| Crystal | Space group | System | Functional | Isotropic part of the nitrogen-14 hyperfine tensor [MHz] | Axial part b of the ¹⁴N hyperfine interaction (A∥ = a_iso + 2b) [MHz] | Quadrupolar coupling constant C_Q for nitrogen-14 [MHz] | Spin-up minus spin-down electron count in the atom's Voronoi cell [electrons] |
|---|---|---|---|---|---|---|---|
| wurtzite AlN | P6_3mc, #186 | point defect Sb_N, charge -1, spin 1/2, about Cs symmetry, nucleus: N with 4 Al at 1.86 to 1.93 Å, 1.93 Å from the atom with the most spin | PBEsol on HSE06 geometries | 27.2 | 1.09 | -0.72 | 0.034 |